Computed values

[HSE06] rhombohedral Nb2HfSi2C5 (#160): formation energy = 0.03 eV/atom